First-principles data

* KPrGeSe4 in P21: r2SCAN+rVV10 shifted to the HSE06 gap n_∞ 2.40, ε_inf 5.75, n(589 nm) 2.57, long-wavelength birefringence 0.115, Δn at 589 nm 0.163, lowest photon energy with direct absorption coefficient α_dir ≥ 1 μm⁻¹ 2.73 eV
* orthorhombic NiCaGe3 in Cmmm: r2SCAN shortest Ni–Ge bond length 2.33 Å, shortest Ca–Ge bond length 3.09 Å
* RhPd2Sb4 in C2/m: r2SCAN elastic modulus c44 47.8 GPa, elastic modulus c55 49.6 GPa, elastic modulus c66 45.5 GPa, elastic modulus c15 -20.8 GPa, elastic modulus c25 9.8 GPa, elastic modulus c35 8.3 GPa
* rhombohedral ReAgBr6 in R-3: r2SCAN+rVV10 EFG V_zz (Ag) -1.14 ×10²¹ V/m², Ag quadrupolar asymmetry parameter η_Q 0.00, EFG V_zz (Re) -0.80 ×10²¹ V/m², Re quadrupolar asymmetry parameter η_Q 0.00, size of the Re NMR quadrupolar coupling C_Q 37.6 MHz, highest-frequency Re NQR line 11.3 MHz